Crystal, Symmetry, Theory, Result
La2SF4, "P42/mnm, #136", DFT-r2SCAN, energy of formation -4.1 eV/atom
ScHfRhPd, F-43m, DFT-r2SCAN, interband ε2 (3 eV) 6.9; interband ε2 (5 eV) 15